{"formula": "BaPd2Sn3", "sg": "C2/m", "case": "119Sn Mössbauer spectrum", "xc": "r2SCAN", "⟨δ⟩ relative to CaSnO3 or SnO2 [mm/s]": 2.09}
{"formula": "Y8Sn5Bi", "sg": "I-4", "case": "119Sn Mössbauer spectrum", "xc": "r2SCAN", "⟨δ⟩ relative to CaSnO3 or SnO2 [mm/s]": 1.81}
{"formula": "Sn3Se4", "sg": "C2/m, No. 12", "case": "tin-119 Mössbauer spectra", "xc": "r2SCAN+rVV10", "⟨δ⟩ relative to CaSnO3 or SnO2 [mm/s]": 3.01}
{"formula": "YVNi2Sn2", "sg": "Pmn21, No. 31", "case": "tin-119 Mössbauer spectra", "xc": "r2SCAN", "⟨δ⟩ relative to CaSnO3 or SnO2 [mm/s]": 1.61}
{"formula": "Sc2MgSn3", "sg": "C2/c, No. 15", "case": "tin-119 Mössbauer spectra", "xc": "r2SCAN", "⟨δ⟩ relative to CaSnO3 or SnO2 [mm/s]": 2.09}
{"formula": "AuSn3P2", "sg": "I4/mmm, No. 139", "case": "tin-119 Mössbauer spectra", "xc": "r2SCAN", "⟨δ⟩ relative to CaSnO3 or SnO2 [mm/s]": 2.39}
{"formula": "Sn3AsS6", "sg": "P21/m, No. 11", "case": "tin-119 Mössbauer spectra", "xc": "r2SCAN+rVV10", "⟨δ⟩ relative to CaSnO3 or SnO2 [mm/s]": 2.37}
{"formula": "Sc2Ag3Sn3", "sg": "Pmmm, No. 47", "case": "tin-119 Mössbauer spectra", "xc": "r2SCAN", "⟨δ⟩ relative to CaSnO3 or SnO2 [mm/s]": 2.07}
{"formula": "Y2RhSn4", "sg": "Amm2", "case": "119Sn Mössbauer spectrum", "xc": "r2SCAN", "⟨δ⟩ relative to CaSnO3 or SnO2 [mm/s]": 1.96}
{"formula": "Sc5Sn3", "sg": "I4/mcm, No. 140", "case": "tin-119 Mössbauer spectra", "xc": "r2SCAN", "⟨δ⟩ relative to CaSnO3 or SnO2 [mm/s]": 1.74}
{"formula": "SrAu4Sn6", "sg": "I-42m", "case": "119Sn Mössbauer spectrum", "xc": "r2SCAN", "⟨δ⟩ relative to CaSnO3 or SnO2 [mm/s]": 2.38}
{"formula": "CaLa2Sn9", "sg": "P4/mmm", "case": "119Sn Mössbauer spectrum", "xc": "r2SCAN", "⟨δ⟩ relative to CaSnO3 or SnO2 [mm/s]": 2.51}
{"formula": "Sr2Cu4Sn3Ge", "sg": "P-4m2, No. 115", "case": "tin-119 Mössbauer spectra", "xc": "r2SCAN", "⟨δ⟩ relative to CaSnO3 or SnO2 [mm/s]": 1.91}
{"formula": "Au8Sn3Bi3", "sg": "C2/m, No. 12", "case": "tin-119 Mössbauer spectra", "xc": "r2SCAN", "⟨δ⟩ relative to CaSnO3 or SnO2 [mm/s]": 2.40}
{"formula": "SnS2", "sg": "R-3m, No. 166", "case": "tin-119 Mössbauer spectra", "xc": "r2SCAN+rVV10", "⟨δ⟩ relative to CaSnO3 or SnO2 [mm/s]": 1.08}
{"formula": "YPdSn2", "sg": "P4/nmm, No. 129", "case": "tin-119 Mössbauer spectra", "xc": "r2SCAN", "⟨δ⟩ relative to CaSnO3 or SnO2 [mm/s]": 1.97}
{"formula": "Na2Li5Sn4", "sg": "R-3m", "case": "119Sn Mössbauer spectrum", "xc": "r2SCAN", "⟨δ⟩ relative to CaSnO3 or SnO2 [mm/s]": 2.14}
{"formula": "Ni12Sn3As", "sg": "P4/mmm, No. 123", "case": "tin-119 Mössbauer spectra", "xc": "r2SCAN", "⟨δ⟩ relative to CaSnO3 or SnO2 [mm/s]": 1.40}
{"formula": "AuSn4SeS2", "sg": "P2/m, No. 10", "case": "tin-119 Mössbauer spectra", "xc": "r2SCAN", "⟨δ⟩ relative to CaSnO3 or SnO2 [mm/s]": 3.23}
{"formula": "Ho6Ni2Sn", "sg": "Immm", "case": "119Sn Mössbauer spectrum", "xc": "r2SCAN", "⟨δ⟩ relative to CaSnO3 or SnO2 [mm/s]": 1.79}
{"formula": "SrRhZnSn2", "sg": "P4/nmm, No. 129", "case": "tin-119 Mössbauer spectra", "xc": "r2SCAN", "⟨δ⟩ relative to CaSnO3 or SnO2 [mm/s]": 1.81}
{"formula": "Sr2Mg3AlSn4", "sg": "P-4m2, No. 115", "case": "tin-119 Mössbauer spectra", "xc": "r2SCAN", "⟨δ⟩ relative to CaSnO3 or SnO2 [mm/s]": 2.02}
{"formula": "In5Sn4Bi", "sg": "P4/mmm, No. 123", "case": "tin-119 Mössbauer spectra", "xc": "r2SCAN", "⟨δ⟩ relative to CaSnO3 or SnO2 [mm/s]": 2.88}
{"formula": "Bi2Sn3Te2S4", "sg": "R-3m, No. 166", "case": "tin-119 Mössbauer spectra", "xc": "r2SCAN+rVV10", "⟨δ⟩ relative to CaSnO3 or SnO2 [mm/s]": 3.83}